Formula	Symmetry	System	Functional	Remark	Result
Sc2RuZn2	I4/mmm	-	PET-MAD-S 1.6 (machine-learned potential)	doubtful: it relaxed to a cell whose proportions differ from the given one's by over 8%	bulk modulus K 96 GPa
Ga2AlAs3	P31m	-	PET-MAD-S 1.6 (machine-learned potential)	without LO-TO splitting	highest optical phonon frequency at Γ 355 1/cm
CsGaSe2	C2/c	neutral Ga vacancy, 32-atom cell	HSE06	-	computed widest DOS gap near the Fermi level EF 1.996 eV; computed energy of the lowest unoccupied state relative to the highest occupied state 0.263 eV; net magnetic moment of the simulation cell (spin only) 1 μ_B; largest on-site spin moment 0.285 μ_B
GaVO4	C2/m	(001)-oriented surface, 18.6 Å thick	optB88-vdW	-	ionization potential 7.16 eV
Rb6Li2Ag4BiSb3	Cm	-	HSE06	-	formation energy -0.37 eV per atom
Cd3Hg3Zn2Se8	Cmm2	neutral Zn vacancy (site 1 of 2), 32-atom cell	r2SCAN	-	mean radial shift ⟨Δr⟩ of the defect's first neighbours (negative if inward) -0.134 Å; largest atomic shift in the host crystal 0.305 Å
δ-Pd2Al3	P-3m1	Be substituting for Pd, 1 in 18	HSE06	-	density of states within about 0.4 eV of the Fermi energy 0.196 states/eV per atom
TiVO4	P21/m	(010)-oriented surface, 3.7 Å thick	PBEsol	-	surface formation energy 0.33 J/m2
SrIn5	P6/mmm	-	TM	doubtful: it includes the strain energy of another functional's geometry	formation energy -0.25 eV per atom
PdNi5Te4Se4	Imm2	-	MACE-MPA-0 (machine-learned potential)	-	shear sound speed (polycrystalline) 1.753 km s⁻¹; Debye temperature ΘD from the average sound velocity 215.5 K
Y2RhPd	I4/mmm	-	BEEF-vdW	-	density of states within about 0.4 eV of the Fermi energy 0.561 states/eV per atom
LaIr2PdAl4	R-3m	(10-10)-oriented surface, 6.1 Å thick	HSE06	-	computed bandgap 0.00 eV
La7YCo3	P3	neutral Co-site vacancy, calculated in a cell of 33 atoms	mBEEF	-	density of states within about 0.4 eV of the Fermi energy 1.160 states/eV per atom
UB2	P6/mmm	La-for-U substitution, 1-in-12 replacement	r2SCAN-L	doubtful: it includes the strain energy of another functional's geometry	ΔE_sub 1.83 eV
Hf2FeIr2CuGa2	P-4m2	Zr substituting for Hf, 25% Zr	rVV10	doubtful: the cells may differ in a second way, such as a distortion that only some of them made, so their differences needn't come from the stated change	net magnetic moment of the simulation cell (spin only) 0.872 μ_B; largest on-site spin moment 0.599 μ_B
PtNiCu2Al6	Cm	-	MS0	-	density of states within about 0.2 eV of the Fermi energy 0.192 states/eV per atom